## ecandrewsite (ZnTiO<sub>3</sub>), (0001) surface, 9.2-Å-thick slab
DFT-r2SCAN results
E<sub>vac</sub> − E<sub>CBM</sub>: 3.03 eV

## monoclinic MoSeTe (Cm), freestanding sheet, 1 ML
vdW-DF-C09 results
remark: doubtful
E<sub>vac</sub> − E<sub>CBM</sub>: 4.35 eV

## monoclinic SnPtS<sub>4</sub> (P2/m), freestanding sheet, 2 layers thick
DFT (LDA) results
E<sub>vac</sub> − E<sub>CBM</sub>: 5.12 eV

## CdIn2Se4 (I-42m), (101) surface, 15.5 Å film
DFT-PBE results
E<sub>vac</sub> − E<sub>CBM</sub>: 4.64 eV

## chalcopyrite ZnSnAs<sub>2</sub> (I-42d), (110) surface, 8.3-Å-thick slab
DFT-PBEsol results
E<sub>vac</sub> − E<sub>CBM</sub>: 4.46 eV

## hexagonal BP (P6<sub>3</sub>/mmc), freestanding sheet, 1 ML
DFT (LDA) results
E<sub>vac</sub> − E<sub>CBM</sub>: 4.46 eV

## monoclinic ordered Hf<sub>0.5</sub>Ti<sub>0.5</sub>O<sub>2</sub> (P2<sub>1</sub>), (001) surface, 10.2-Å-thick slab
DFT-PBE results
E<sub>vac</sub> − E<sub>CBM</sub>: 1.14 eV

## ZnTe, (110) surface, 8.5-Å-thick slab
DFT-HSE06 results
E<sub>vac</sub> − E<sub>CBM</sub>: 2.84 eV
observed: ZnTe (zincblende, F-43m): electron affinity = 3.53 eV (300 K)

## AlAs, (110) surface, 12.2-Å-thick slab
DFT-r2SCAN results
E<sub>vac</sub> − E<sub>CBM</sub>: 4.27 eV
observed: AlAs (F-43m): electron affinity = 3.5 eV (approximate value)

## LiI, thin film exposing the (110) face, thickness ~10 Å, Ag replacing the outermost Li atoms
DFT-PBEsol results
E<sub>vac</sub> − E<sub>CBM</sub>: 4.17 eV

## trigonal ordered In<sub>0.5</sub>Ga<sub>0.5</sub>Se (P3m1), freestanding sheet, 2 layers thick
PBEsol+D3 results
E<sub>vac</sub> − E<sub>CBM</sub>: 4.72 eV

## cubic BaF<sub>2</sub>, (111) surface, 14.5-Å-thick slab
DFT-r2SCAN results
E<sub>vac</sub> − E<sub>CBM</sub>: 0.75 eV

## rhombohedral ordered InP<sub>0.6</sub>Sb<sub>0.4</sub> (R3m), (11-20) surface, 8.7-Å-thick slab
r2SCAN+D4 results
E<sub>vac</sub> − E<sub>CBM</sub>: 3.79 eV

## tetragonal LiOH (P4/nmm), freestanding sheet, 1 ML
DFT (LDA) results
E<sub>vac</sub> − E<sub>CBM</sub>: 1.30 eV

## ordered Cd<sub>0.5</sub>Hg<sub>0.5</sub>Te, thin film exposing the (11-20) face, ~9 Å thick ({110} of the parent cubic lattice), outermost Te replaced by Se
DFT-HSE06 results
E<sub>vac</sub> − E<sub>CBM</sub>: 4.36 eV

## tetragonal ordered Sn<sub>0.25</sub>Si<sub>0.25</sub>Ge<sub>0.5</sub> (I-42d), (110) surface, H-passivated thin film, t = 6.2 Å
DFT-PBEsol results
E<sub>vac</sub> − E<sub>CBM</sub>: 3.39 eV

## orthorhombic Ta<sub>2</sub>O<sub>5</sub> (Cmmm), (110) surface, 7.4-Å-thick slab
DFT-PBEsol results
E<sub>vac</sub> − E<sub>CBM</sub>: 3.96 eV
observed: Ta2O5 (phase not stated): electron affinity = 3.3 eV

## rhombohedral NaCrSe<sub>2</sub> (R-3m), (11-20) surface, 7.4-Å-thick slab
DFT-PBE results
E<sub>vac</sub> − E<sub>CBM</sub>: 4.06 eV

## rhombohedral InCu<sub>3</sub>O<sub>2</sub> (R-3m), (0001) surface, 6.5-Å-thick slab
DFT-PBEsol results
E<sub>vac</sub> − E<sub>CBM</sub>: 3.97 eV

## chalcopyrite CuAlTe<sub>2</sub>, (110) surface, 6.4-Å-thick slab
DFT-PBEsol results
E<sub>vac</sub> − E<sub>CBM</sub>: 4.99 eV

## trigonal GeSiCSn (P3m1), (11-20) surface, 7.4-Å-thick slab
DFT (LDA) results
E<sub>vac</sub> − E<sub>CBM</sub>: 4.53 eV

## monoclinic ordered Sr<sub>0.5</sub>Ca<sub>0.5</sub>Zn<sub>2</sub>P<sub>2</sub> (C2/m), (010) surface, 6.0-Å-thick slab
PW91 results
E<sub>vac</sub> − E<sub>CBM</sub>: 2.86 eV

## rhombohedral ZnSnAsSb (R3m), (11-20) surface, 4.3-Å-thick slab
r2SCAN+SOC results
E<sub>vac</sub> − E<sub>CBM</sub>: 4.27 eV

## β-CuAlO<sub>2</sub>, (100) surface, 13.0-Å-thick slab
PBEsol+U results
E<sub>vac</sub> − E<sub>CBM</sub>: 4.20 eV

## chalcopyrite CdGeAs<sub>2</sub>, (110) surface, 6.4-Å-thick slab
DFT-r2SCAN results
E<sub>vac</sub> − E<sub>CBM</sub>: 4.67 eV

## YSc2InN4 (I-4m2), (100) surface, 6.9 Å film
DFT-PBEsol results
E<sub>vac</sub> − E<sub>CBM</sub>: 2.89 eV

## orthorhombic Bi<sub>2</sub>Se<sub>3</sub> (Pnma), (100) surface, 11.7-Å-thick slab
DFT-PBEsol results
E<sub>vac</sub> − E<sub>CBM</sub>: 4.35 eV

## tetragonal ordered In<sub>0.5</sub>Al<sub>0.5</sub>P (P-4m2), (100) surface, 18.0-Å-thick slab
DFT (LDA) results
E<sub>vac</sub> − E<sub>CBM</sub>: 4.43 eV

## monoclinic AlB<sub>3</sub>P<sub>4</sub> (C2/m), freestanding sheet, 1 ML
optB88-vdW results
E<sub>vac</sub> − E<sub>CBM</sub>: 5.17 eV

## alpha-As<sub>2</sub>Te<sub>3</sub> (C2/m), freestanding sheet, 1 ML
HSE06@PBE results
E<sub>vac</sub> − E<sub>CBM</sub>: 3.96 eV

## monoclinic Ge<sub>2</sub>Si (C2/m), (100) surface, H-passivated thin film, t = 11.9 Å
DFT (LDA) results
E<sub>vac</sub> − E<sub>CBM</sub>: 3.36 eV

## trigonal ordered MgS<sub>0.5</sub>Se<sub>0.5</sub> (P3m1), (11-20) surface, 10.4-Å-thick slab
DFT-PBE results
E<sub>vac</sub> − E<sub>CBM</sub>: 3.27 eV